{"formula": "NaLiAgBi", "sg": "F-43m", "xc": "DFT (PBEsol)", "E_form [eV atom⁻¹]": -0.31}
{"formula": "TaPt", "sg": "Amm2", "xc": "r²SCAN+rVV10", "remark": "doubtful: it includes the strain energy of another functional's geometry", "E_form [eV atom⁻¹]": -0.55}
{"formula": "LaYNi8Ge2", "sg": "Immm", "xc": "DFT-LDA", "remark": "doubtful: it includes the strain energy of another functional's geometry", "E_form [eV atom⁻¹]": -0.46}
{"formula": "Rb2FeBr4", "sg": "I4/mmm", "xc": "r2SCAN meta-GGA", "remark": "not the ground state", "E_form [eV atom⁻¹]": -1.56}
{"formula": "Mn2RuSi", "sg": "F-43m", "xc": "OFR2", "remark": "doubtful", "E_form [eV atom⁻¹]": -0.41}
{"formula": "V2RhC", "sg": "P63/mmc", "xc": "HSE06 hybrid DFT", "remark": "doubtful: it includes the strain energy of another functional's geometry", "E_form [eV atom⁻¹]": -0.62}
{"formula": "TaW3", "sg": "Cmcm", "xc": "DFT (PBEsol)", "E_form [eV atom⁻¹]": -0.09}
{"formula": "BeZn2STeSe", "sg": "C2", "xc": "DFT (PBEsol)", "E_form [eV atom⁻¹]": -0.61}
{"formula": "MoCu2", "sg": "Fd-3m", "xc": "DFT (PBEsol)", "E_form [eV atom⁻¹]": 0.19}
{"formula": "BaBe2P2", "sg": "P-3m1", "xc": "r2SCAN meta-GGA", "E_form [eV atom⁻¹]": -0.71}
{"formula": "Na2ThSb2", "sg": "P-3m1", "xc": "r²SCAN+D3(BJ)-ATM+SOC", "E_form [eV atom⁻¹]": -0.82}
{"formula": "AlB2AsPSb", "sg": "Cm", "xc": "DFT-LDA", "remark": "doubtful: it includes the strain energy of another functional's geometry", "E_form [eV atom⁻¹]": 0.04}